According to r²SCAN, Ti3Au in Pm-3m (on the lattice of Ti3Cu) (remark: without LO-TO splitting) has a top zone-centre optical mode of 298 1/cm.

According to PBEsol, NbMoSi3C5 in P3m1 has a theoretical density of 4.831 g/cm3, a mean nearest-neighbour (NN) spacing of 1.927 Å, a lattice constant a of 3.130 Å, a unit-cell parameter c of 13.50 Å and a mean bond length between the Mo site and its 4 nearest neighbours of 2.006 Å.

According to PBEsol, scheelite ZrGeO₄ (+2.25% shear strain between [100] and [001]) has an E_strain of 1.234 meV atom⁻¹ and a shearing stress (τ) of 1.695 GPa.

At the LDA level, GaMnInF₆ in P312 shows a frequency of the lowest Γ-point optical mode (negative values denote imaginary frequencies) of 60.03 1/cm.

According to r²SCAN, TiCr2Co9 in P4/mmm has a B_0 of 272 GPa.

According to HSE06, AlSn₂MgCa in I4̄m2 has a DOS near E_F (about ±0.2 eV) of 0.249 states/eV per atom.

According to r²SCAN, W₂B in I4/mcm (+3.6% shear strain between [001] and [100]) has a mean nearest-neighbour (NN) spacing of 2.351 Å, a smallest first-neighbour distance of boron of 2.351 Å and a first-shell B bond distance (max.) of 2.415 Å.

At the r²SCAN+D3(BJ) level, C₇H₈N₄O in P2₁ shows a ΔE_f of -0.17 eV per atom.

According to MACE-MPA-0 (machine-learned potential), ordered PbCd₀.₅Zn₀.₅Se₂ in Pmmm has a ΔE_f of -0.42 eV per atom.

According to r²SCAN, Pb₂CGe in R3m (-1.5% uniaxial strain along [0001]) has a lattice constant a of 4.108 Å, a unit-cell parameter c of 20.54 Å, a theoretical density of 8.280 g/cm3, a mean nearest-neighbour (NN) spacing of 2.419 Å, a smallest first-neighbour distance of germanium of 2.651 Å and a first-shell Ge bond distance (max.) of 2.741 Å.

At the HSE06 level, PbS₂ in P6₃mc shows a computed VBM–CBM gap of 0.74 eV.

At the r²SCAN level, AlZnCuSc in F4̄3m shows a computed VBM–CBM gap of 0.00 eV.

According to HSE06, AgHF2 in P63/mmc has an atomic volume of 14.7 A^3/atom.

According to rev-vdW-DF2, PtSn₂VS₈ in P2/m (-3.6% uniaxial strain along [100]) has a net magnetic moment μ of 0.08 μ_B/atom.

According to r²SCAN+rVV10, CO in Fm3̄m has a θ_D from the mean sound velocity of 1096 K. Measurements on CO (α, Pa-3) find a Debye temperature of 103.3 K (calorimetric, low-temperature limit).

At the SevenNet-l3i5 (machine-learned potential) level, AcCsSe₂ in P6₃/mmc shows an atomic volume of 39.3 A^3/atom.

At the LDA level, GaAlPd₅Ca in Cmmm (remark: doubtful: it includes the strain energy of another functional's geometry) shows an E − E(I4mm ordering) of 0.474 meV atom⁻¹.

At the LDA level, PdTiGeSi in Pmn2₁ (on the lattice of TiNiGeSi) shows a DOS near E_F (about ±0.2 eV) of 0.346 states/eV per atom.

According to r²SCAN+rVV10, CF2OS in P21/c (-2.25% biaxial strain in the (010) plane, other dimensions held) (remark: doubtful) has a harmonic mean of the directional hole effective masses of 3.013 m₀.

At the HSE06 level, Co₃FeSi₂ in C2/m (at 7.5 GPa) (remark: doubtful) shows a net magnetic moment μ of 1.17 μ_B/atom.

According to r²SCAN, Pt2In3 in P-3m1 (-1.5% uniaxial strain along [0001]) has an average transverse strain of 0.578 %.

At the LDA level, Ti5W in Amm2 (remark: doubtful: it includes the strain energy of another functional's geometry) shows a ΔE_f of 0.06 eV per atom.

At the HSEsol level, Sc₅Sb₄Se in I4/m (on the lattice of Sc5Sb4Te) shows a DOS near E_F (about ±0.2 eV) of 0.211 states/eV per atom.

According to PBEsol, ferruccite (NaBF₄) in Cmcm (+2.4% uniaxial strain along [001], other dimensions held) has a computed VBM–CBM gap of 7.87 eV.